{"compound": "a-GaZnO (Ga:Zn = 5:1)", "system": "Ga atom (bonded to 4 O; 2.35 Å from the defect) at an O vacancy holding two H (charge +2; as one H on metal and a hydroxyl; the missing O was bonded to 3 Ga; nearest metals Ga at 1.8 Å, Ga at 1.8 Å, Ga at 2.5 Å, Ga at 3.3 Å and Ga at 3.4 Å)", "method": "LAK on r2SCAN geometries", "remark": "such values missed their lab check; a learned potential made the glass", "⁷¹Ga quadrupole coupling constant (C_Q) [MHz]": 19.6}
{"compound": "a-GaZnO (Ga:Zn = 2:1)", "system": "Ga atom (bonded to 4 O; 3.36 Å from the defect) at an O vacancy holding one H (charge +1; as H on metal; the missing O was bonded to 3 Ga; nearest metals Ga at 1.8 Å, Ga at 1.9 Å, Ga at 2.8 Å, Ga at 3.5 Å and Ga at 3.7 Å)", "method": "LAK on r2SCAN geometries", "remark": "such values missed their lab check; a learned potential made the glass; includes a lasting rearrangement of the glass", "⁷¹Ga quadrupole coupling constant (C_Q) [MHz]": 14.4}
{"compound": "amorphous In-Ga oxide (In:Ga = 1:2)", "system": "Ga atom (bonded to 5 O; 2.67 Å from the defect) at interstitial H (charge -1; as a hydroxyl; nearest metals Ga at 2.4 Å, In at 2.6 Å, Ga at 2.7 Å, Ga at 2.8 Å and Ga at 3.1 Å)", "method": "HSE06 on r2SCAN geometries", "remark": "such values missed their lab check; a learned potential made the glass; metals trap two of the electrons, and in HSE06 such forms are almost never as stable as charge +1; includes a lasting rearrangement of the glass", "⁷¹Ga quadrupole coupling constant (C_Q) [MHz]": 20.6}
{"compound": "a-GaZnO (Ga:Zn = 1:1)", "system": "Ga atom (bonded to 4 O; 3.90 Å from the defect) at an O vacancy (charge +2; the missing O was bonded to 2 Ga and 1 Zn; nearest metals Zn at 1.6 Å, Ga at 2.2 Å, Ga at 2.6 Å, Zn at 3.2 Å and Ga at 3.3 Å)", "method": "HSE06 on r2SCAN geometries", "remark": "such values missed their lab check; a learned potential made the glass; includes a lasting rearrangement of the glass; the sign means little, as η is near 1", "⁷¹Ga quadrupole coupling constant (C_Q) [MHz]": -14.1}
{"compound": "amorphous Ga2O3", "system": "Ga atom (bonded to 4 O; 3.94 Å from the defect) at an O vacancy (charge +2; the missing O was bonded to 3 Ga; nearest metals Ga at 1.6 Å, Ga at 2.0 Å, Ga at 2.1 Å, Ga at 3.6 Å and Ga at 3.6 Å)", "method": "HSE06 on r2SCAN geometries", "remark": "such values missed their lab check; a learned potential made the glass; includes a lasting rearrangement of the glass; the sign means little, as η is near 1", "⁷¹Ga quadrupole coupling constant (C_Q) [MHz]": 15.0}
{"compound": "In-Ga-Zn oxide (amorphous, 1:4:1 metal atomic ratio)", "system": "Ga atom (bonded to 4 O; 2.52 Å from the defect) at interstitial H (charge -1; as H on metal; nearest metals In at 1.8 Å, Ga at 2.2 Å, Ga at 2.5 Å, Ga at 2.7 Å and In at 2.8 Å)", "method": "HSE06 on r2SCAN geometries", "remark": "such values missed their lab check; a learned potential made the glass; usually not the lowest form at this charge; includes a lasting rearrangement of the glass", "⁷¹Ga quadrupole coupling constant (C_Q) [MHz]": 18.1}
{"compound": "a-InGaO (In:Ga = 1:5)", "system": "Ga atom (bonded to 5 O at 1.88 to 2.01 Å), quenched structure 8, no defects", "method": "LAK on r2SCAN geometries", "remark": "such values missed their lab check; a learned potential made the glass; the sign means little, as η is near 1", "⁷¹Ga quadrupole coupling constant (C_Q) [MHz]": 12.9}
{"compound": "In-Ga-Zn oxide (amorphous, 2:3:1 metal atomic ratio)", "system": "Ga atom (bonded to 4 O; 2.38 Å from the defect) at an O vacancy holding one H (charge +1; as H on metal; the missing O was bonded to 1 In, 2 Ga and 1 Zn; nearest metals Ga at 2.0 Å, Zn at 2.1 Å, In at 2.3 Å, Ga at 2.4 Å and Ga at 3.4 Å)", "method": "LAK on r2SCAN geometries", "remark": "such values missed their lab check; a learned potential made the glass; includes a lasting rearrangement of the glass", "⁷¹Ga quadrupole coupling constant (C_Q) [MHz]": -16.7}